DFT results

formula, symmetry, case, method, remark, result
GeSi3, "P-6m2, No. 187", -1% biaxial strain in the (0001) plane, DFT (PBEsol), -, "energy relative to the unstrained cell 2.830 meV/atom; mean in-plane stress, positive in tension -2.231 GPa"
Sr4CdPbP2As2, "Pm, No. 6", -, DFT (PBEsol), -, volume 28.9 Å³/atom
NiAs-type IrSn, "P63/mmc, No. 194", +0.5% biaxial strain in the (11-20) plane, DFT (PBEsol), without LO-TO splitting, highest zone-center phonon frequency 175 cm-1
Ta6O, "C2/m, No. 12", -, HSE06 hybrid DFT, -, volume 16.2 Å³/atom
Cu2CdSiS2Se2, "C2, No. 5", -, DFT (PBEsol), -, bulk modulus 77 GPa
Pb5Ge4Si3, "P3m1, No. 156", -, PET-OMat-S (machine-learned potential), -, volume 29.9 Å³/atom
InFeBr6, P-1, -, HSE06 hybrid DFT, doubtful: the result may have an error that comes from the set-up or the analysis, largest spin moment on one atom 4.090 μB
MgCd3S2Te2, Fmm2, -, PET-OMAD-S (machine-learned potential), -, volume 28.7 Å³/atom
AlNbO4, "I41md, No. 109", -, r2SCAN meta-GGA, -, density 4.940 g/cm³; mean distance to the nearest neighbour 1.895 Å; lattice constant a 6.463 Å; lattice constant c 5.918 Å; shortest distance from Al to another atom 1.873 Å
Sr2HgO2Cl2, "C2/m, No. 12", -1% biaxial strain in the (001) plane, HSE06+BSE, -, binding energy of the lowest direct exciton 1.439 eV; energy of the lowest bright exciton 4.653 eV; refractive index at 589 nm with excitons 1.980
In3SbS2, "Fmmm, No. 69", -, HSE06 hybrid DFT, -, volume 24.5 Å³/atom
MnZnSe2, "P-4m2, No. 115", -, DFT-LDA, -, largest spin moment on one atom 3.812 μB
CsOsF6, R-3, +1.5% uniaxial strain along [1-100], r2SCAN meta-GGA, -, "largest spin moment on one atom 1.675 μB; energy relative to the unstrained cell 0.311 meV/atom; uniaxial stress, positive in tension 0.360 GPa"
W3P2N, R32, -, PET-OMAD-S (machine-learned potential), -, shear modulus (Hill average) 104.6 GPa; Young's modulus (Hill average) 278.2 GPa; highest zone-centre vibration of the computed cell 437.7 cm⁻¹; energy of mixing from WN and WP in the P-6m2 structure 175.4 meV/atom; Poisson's ratio (Hill average) 0.330; longitudinal speed of sound in a polycrystal 5.535 km/s
MgHg2Zn2Se5, "I-4m2, No. 119", -, r2SCAN+rVV10, -, volume 25.6 Å³/atom
ZrPtCoAl, F-43m, -, DFT (PBEsol), not the ground state, density of states within about 0.2 eV of the Fermi level 0.800 states/eV per atom; mean Fermi velocity 2.776 10⁵ m/s; spin polarisation near the Fermi level -20.13 %; elastic constant C11 159.6 GPa; elastic constant C12 182.0 GPa; elastic constant C44 50.07 GPa
Sb2GeS, "I-42d, No. 122", -, PET-MAD-S 1.6 (machine-learned potential), -, lowest optical phonon at the zone centre (negative if imaginary) -142.6 cm⁻¹
CsNdO2, "R-3m, No. 166", -, r2SCAN+SOC, -, mean electron effective mass 0.54 m_e
HgCN2, P21/c, +1.5% biaxial strain in the (010) plane, rVV10, -, lowest optical phonon at the zone centre (negative if imaginary) 31.38 cm⁻¹
KCuO, "Cmcm, No. 63", -, r2SCAN+D3(BJ)-ATM, without LO-TO splitting, highest zone-center phonon frequency 633 cm-1
ZrSn2, "I4/mcm, No. 140", on the lattice of NbSn2, r2SCAN+D3(BJ)+SOC, -, density of states within about 0.2 eV of the Fermi level 0.715 states/eV per atom
Ta4WN5, "P-6m2, No. 187", -, SevenNet-l3i5 (machine-learned potential), without LO-TO splitting, highest zone-center phonon frequency 656 cm-1
BaSrGe2O6, "Fm-3m, No. 225", -, MACE-MPA-0 (machine-learned potential), -, shear modulus (Hill average) 111.4 GPa; Young's modulus (Hill average) 271.9 GPa; Poisson's ratio (Hill average) 0.221; longitudinal speed of sound in a polycrystal 6.953 km/s; transverse speed of sound in a polycrystal 4.162 km/s; elastic Debye temperature 598.2 K
Ga3BN4, "P-43m, No. 215", -, r2SCAN+D3(BJ), -, energy of mixing from GaN and BN in the F-43m structure 211.3 meV/atom